Calculated properties

Crystal; Space group; Case; Theory; Remark; Result
alpha-SnO; P4/nmm, no. 129; Na incorporated on the Sn sublattice neighboring H at an interstitial site (Na_Sn–H_i), charge 0, C1 symmetry, local vibrational mode: the 2nd highest of 3, a bend or wag of H across its bond to O; r²SCAN; -; "share of the mode's kinetic energy (on the defect's H) 0.96; share of the mode's kinetic energy (on an O 0.98 Å from the defect's H) 0.03; angle of the motion from the c axis (for the defect's H) 73 degrees"
fluorinated hexagonal La2O3(0001), with 15.0 F per nm²; -; "band of the antisymmetric La-F stretch of F bonded to three La (mixed with the antisymmetric La-F stretch of F bonded to four La; La-F stretch of F bonded to three La; 4 modes per cell), 1.2 nm² cell"; GGA-PBEsol; "not checked against measurements; one of several forms of this termination; less sure, as it couples to atoms that were held"; infrared intensity (per cell, field normal to the surface) 4.6 km/mol
(OH + H)/Si(100)-(2×1) (one pair per dimer, all OH on one side of the row); -; "O atom (in a molecule with no bond to the surface; bonded to C; accepting an H bond from O) of intact adsorbed EtCOOH, coverage 0.85 per nm²"; PBEsol ΔSCF on r2SCAN+rVV10 geometries; "not checked against measurements; the surface is metastable, as it has a lower form; at best metastable, as a reacted form is lower"; core-level O 1s binding-energy shift (relative to O bonded to C in gaseous EtCOOH) -1.52 eV
zinc-blende ZnSe; F-43m, no. 216; P incorporated on the Se sublattice (PSe), in its lowest form at each charge; HSEsol; not checked against measurements; "lowest principal value of the elastic dipole (positive if it expands the crystal) (charge 0) -4.7 eV; middle principal value of the elastic dipole (positive if it expands the crystal) (charge 0) -0.2 eV; highest principal value of the elastic dipole (positive if it expands the crystal) (charge 0) -0.2 eV"
the reaction Si3H8* → SiH3SiHSiH3* + H* on Si-terminated CoSi2(111) precovered with 3.6 CO per nm²; -; 1.12 nm² cell; harmonic transition-state theory on optB88-vdW//rev-vdW-DF2; "the same calculation in rev-vdW-DF2 missed its lab check on clean surfaces' barriers; an adsorbed state may be short-lived"; log10 of the backward rate constant in s⁻¹ (300 °C, per site at unit coverages) 4.0
elementary step CH3OH* → CH2OH* + H* on Mo(321) precovered with 2.4 cyclopentadienyl groups per nm²; -; 1.67 nm² cell; r2SCAN+rVV10//rev-vdW-DF2; "not checked against measurements; the layer has a lower arrangement that the search missed"; reaction energy (each species adsorbed separately) -0.44 eV
surface-fluorinated monoclinic ZrO2(-111) (F coverage: 18.0 atoms/nm²); -; "reaction Zr* + 4 F* + Hhfac(g) → Zr vacancy + ZrF3(hfac)(g) + HF(g) at a top Zr atom (originally bonded to 6 F; already out on the surface, 6.4 Å from its lattice site), in a rebuilt form of the surface, 1.33 nm² cell"; HSE06-D3(BJ)//r2SCAN+rVV10; "r2SCAN+rVV10 missed its lab check on which materials etch; the surface has many rebuilt forms, and lower ones may exist; the surface is metastable, as it has a lower form"; overall reaction energy per atom removed 2.39 eV
4H-SiC; P63mc, no. 186; F incorporated on the C sublattice neighboring vanadium incorporated on the Si sublattice, 4H polytype, charge +1, spin 3/2, on the hexagonal site of C and the quasi-cubic site of Si, about C1 symmetry, nucleus: Si with 3 C at 1.85 to 1.87 Å, 3.16 Å from the atom with the most spin; HSE; "this charge is never the stable one; a state with opposed spins is lower; the ground state is unsure; the isotropic part lacks core polarization"; "principal ²⁹Si hyperfine value (smallest in size) -65.2 MHz; principal ²⁹Si hyperfine value (middle in size) -65.8 MHz; principal ²⁹Si hyperfine value (largest in size) -123 MHz"
amorphous SiOCN with 11% H (modelled as Si40O40N18C10H14); -; reaction Si-C + HBr → Si-Br + H-C of one molecule with one Si-C bond, at one 1.84 Å bond picked as typical, with the attacked Si bonded to 1 O and 3 C, and the leaving C to 2 H and 2 Si at angles of 105°, 109° and 114° to the bond; r2SCAN+rVV10; "this method missed its lab check on reaction energies; the glass is a bond-switching model"; reaction energy (from the free gas and the empty glass, negative if favourable) 0.76 eV
AlN(10-10), with one NH2 on each top Al and one H on each top N; -; "reaction N-AlH2(NMe3)* + NH3 → N-AlH(NH2)(NMe3)* + H2 (co-reactant's ligand exchange; following N-H* + AlH3(NMe3) → N-AlH2(NMe3)* + H2; the grafted Al is bonded to one N and two NH2 of the surface), 0.93 nm² cell"; r2SCAN+rVV10; not checked against measurements; "adsorption energy before reaction (negative if bound) -0.48 eV; reaction energy (from the separated reactants to the adsorbed products, before desorption) -0.77 eV"
cubic Al2Pt; Fm-3m, no. 225; Sb incorporated on the Pt sublattice (SbPt), rich limits set by the pure elements or spontaneous vacancies, ignoring other compounds; PBEsol on r2SCAN geometries; not checked against measurements; "solution energy (Pt-rich, Sb from bulk Sb) 2.36 eV; solution energy (Al-rich, Sb from bulk Sb) -0.24 eV"
c-In2O3; -; N incorporated on the O sublattice neighboring Zn incorporated on the In sublattice (NO–ZnIn), charge -1, C1 symmetry; RPBE at r2SCAN's lattice; -; mean distance from N to 3 In neighbours (for the defect's N) 2.141 Å